DFT results

Pt4Mn3Al [#229] by MACE-MPA-0 (machine-learned potential) (remark: not the ground state) -> average volume per atom 15 Å³ per atom